{"compound": "Rh(111) (clean surface)", "system": "reaction Hf(NMe2)4 → C8H23HfN4* + H* (by C-H scission; Hf(NMe2)4 = tetrakis(dimethylamido)hafnium) at a full inhibitor layer of butanethiol (bound by BuSH → C4H9S* + ½ H2; 7.0 per nm²), less one molecule per cell,, in-plane cell area 0.99 nm², pressure of the gas 10 Pa", "method": "transition-state theory on optB88-vdW//r2SCAN+rVV10", "remark": "not checked against measurements; a surface atom is drawn up, over an unknown barrier; from a constrained structure, not a true saddle; its electronic state is in doubt; r2SCAN+rVV10's magnetism here may be an artefact; the reference layer relaxed to a lower form; with estimated vibrations", "log10 of the first-order rate constant for reaction of the adsorbed species, in s⁻¹, at 250 °C": -30.4}
{"compound": "bare W(110)", "system": "reaction SiMe2(tBu)(NMe2) → C8H20NSi* + H* (by C-H scission; SiMe2(tBu)(NMe2) = (tert-butyl)(dimethylamino)dimethylsilane), 1.13 nm² cell", "method": "r2SCAN+rVV10", "remark": "this method missed its lab check on barriers", "surface reaction barrier starting from the adsorbed state [eV]": 0.35, "transition-state level, with the zero of energy at the separated reactants [eV]": -0.90}
{"compound": "silicon (100)-(2×1) surface in which every dimer carries one NH2 group and one hydrogen atom (NH2 always on the same side of the row)", "system": "reaction N-H* + Ru(dmbd)(CO)3 → N-Ru(CO)3(dmbd·H)* (Ru(dmbd)(CO)3 = tricarbonyl(2,3-dimethylbutadiene)ruthenium), 1.18 nm² surface unit cell", "method": "ωB97M-V//r2SCAN+rVV10", "remark": "r2SCAN+rVV10 missed its lab check on barriers; a lower path may exist", "surface reaction barrier starting from the adsorbed state [eV]": 1.82, "transition-state level, with the zero of energy at the separated reactants [eV]": 1.16}
{"compound": "surface-hydroxylated (-111)-oriented monoclinic HfO2 carrying 2.3 terminally bound and 2.3 bridged OH per nm²", "system": "reaction O-H* + HfCl4 → O-HfCl3* + HCl at a full inhibitor layer of aniline (bound by aniline + OH* → C6H6N* + H2O; 4.6 per nm²), less one molecule per cell,, in-plane cell area 1.31 nm², pressure of the gas 10 Pa", "method": "transition-state theory on HSE06-D3(BJ)//r2SCAN+rVV10", "remark": "not checked against measurements; with estimated vibrations", "log10(net TOF / s⁻¹) at 150 °C, without competing reactions": -2.0, "log10(net TOF / s⁻¹) at 250 °C, without competing reactions": -1.9, "log10(net TOF / s⁻¹) at 350 °C, without competing reactions": -1.8}